- intermetallic SrPt2Sn2 in P2_1/m: r2SCAN meta-GGA (remark: metallic, and in good metals electrons carry most of the heat) Pugh's ratio B/G 4.11, compressional wave velocity 3.53 km s⁻¹, sound velocity vT (shear mode) 1.51 km s⁻¹, average elastic wave velocity vm 1.71 km s⁻¹, Debye temperature θD 179 K, κph,min 0.45 W/m-K
- intermetallic Fe5RhPt4 in Pmmm: r2SCAN meta-GGA (remark: metallic, and in good metals electrons carry most of the heat) Pugh's ratio B/G 2.21, compressional wave velocity 4.97 km s⁻¹, sound velocity vT (shear mode) 2.64 km s⁻¹, average elastic wave velocity vm 2.95 km s⁻¹, Debye temperature θD 367 K, κph,min 0.99 W/m-K